tetragonal CoNiZr4 (I422, No. 97) / hybrid DFT (HSE06) (remark: without LO-TO splitting) / highest optical phonon frequency at Γ 203 cm-1
tetragonal ZnFeY2C (P4/mmm, No. 123), +3.6% uniaxial strain along [110] / AM05 (remark: without LO-TO splitting) / highest optical phonon frequency at Γ 775 cm-1